Simulation summary

formula; symmetry; system; functional; remark; result
TaNi2TeSe; Pnma; r2SCAN structure, axes b < a < c; PBEsol + Boltzmann transport with a constant mean free path; "the same calculation in r2SCAN missed its lab check; without dispersion, so weakly bound layers or chains may lie too far apart; so anisotropic that a polycrystal's value can lie far from the mean; numerically unsure, as it hardly conducts in one direction"; 1/(e·abs(mean RH)) at 295 K 1.73 ×10²² cm⁻³
Mo₂OsB₂; Pnnm; r²SCAN meta-GGA geometry, axes labelled b, a, c from longest to shortest; r²SCAN + Boltzmann transport with a constant mean free path; "this method missed its lab check; the bands' parts of the mean Hall coefficient nearly cancel, so unequal scattering could change even its sign"; "1/(e·abs(mean RH)) at 295 K 7.83 ×10²² cm⁻³; 295 K Hall mobility per nm of MFP 0.641 cm²/Vs"
V₂H (divanadium hydride); I4₁/amd; structure optimized with r2SCAN; r²SCAN + Boltzmann transport with a constant mean free path; this method missed its lab check; "1/(e·abs(mean RH)) at 295 K 4.15 ×10²² cm⁻³; 295 K Hall mobility per nm of MFP 1.96 cm²/Vs"
Rh5Si3; Pbam; r2SCAN structure, axes c < a < b; PBEsol + Boltzmann transport with a constant mean free path; the same calculation in r2SCAN missed its lab check; "1/(e·abs(mean RH)) at 295 K 3.66 ×10²² cm⁻³; 295 K Hall mobility per nm of MFP 0.903 cm²/Vs"
TiIrSi; Pnma; r2SCAN cell and atomic positions, with c > a > b; r²SCAN + Boltzmann transport with a constant mean free path; "this method missed its lab check; the bands' parts of the mean Hall coefficient nearly cancel, so unequal scattering could change even its sign"; "1/(e·abs(mean RH)) at 295 K 15.1 ×10²² cm⁻³; 295 K Hall mobility per nm of MFP 0.236 cm²/Vs"
YRh₃Si₂; Imma; r²SCAN meta-GGA geometry, axes labelled b, a, c from longest to shortest; r²SCAN + Boltzmann transport with a constant mean free path; "this method missed its lab check; so anisotropic that a polycrystal's value can lie far from the mean"; "1/(e·abs(mean RH)) at 295 K 0.368 ×10²² cm⁻³; 295 K Hall mobility per nm of MFP 4.52 cm²/Vs"
Y₅Pd₂In₄; Pbam; r²SCAN meta-GGA geometry, axes labelled b, a, c from longest to shortest; r²SCAN + Boltzmann transport with a constant mean free path; "this method missed its lab check; so anisotropic that a polycrystal's value can lie far from the mean"; "1/(e·abs(mean RH)) at 295 K 2.38 ×10²² cm⁻³; 295 K Hall mobility per nm of MFP 1.09 cm²/Vs"
CaNiIn₂; Cmcm; r2SCAN-relaxed structure, a < c < b; PBEsol + Boltzmann transport with a constant mean free path; the same calculation in r2SCAN missed its lab check; "1/(e·abs(mean RH)) at 295 K 12.4 ×10²² cm⁻³; 295 K Hall mobility per nm of MFP 0.350 cm²/Vs"
TaPt₂; Cmcm; r2SCAN-optimized geometry, lattice parameters a > b > c; HSE06 + Boltzmann transport with a constant mean free path; the same calculation in r2SCAN missed its lab check; "1/(e·abs(mean RH)) at 295 K 4.39 ×10²² cm⁻³; 295 K Hall mobility per nm of MFP 0.854 cm²/Vs"
beta-molybdenum digermanide; I4/mmm; structure optimized with r2SCAN; HSE06 + Boltzmann transport with a constant mean free path; "the same calculation in r2SCAN missed its lab check; the mean Hall coefficient's sign depends on the scattering that is assumed"; "1/(e·abs(mean RH)) at 295 K 0.761 ×10²² cm⁻³; 295 K Hall mobility per nm of MFP 0.980 cm²/Vs"
LuSi (lutetium monosilicide); Cmcm; r²SCAN meta-GGA geometry, axes labelled b, a, c from longest to shortest; LAK + Boltzmann transport with a constant mean free path; "the same calculation in r2SCAN missed its lab check; so anisotropic that a polycrystal's value can lie far from the mean"; "1/(e·abs(mean RH)) at 295 K 10.3 ×10²² cm⁻³; 295 K Hall mobility per nm of MFP 0.378 cm²/Vs"
Y₂Pd₂In; P4/mbm; structure optimized with r2SCAN; HSE06 + Boltzmann transport with a constant mean free path; the same calculation in r2SCAN missed its lab check; "1/(e·abs(mean RH)) at 295 K 6.06 ×10²² cm⁻³; 295 K Hall mobility per nm of MFP 0.451 cm²/Vs"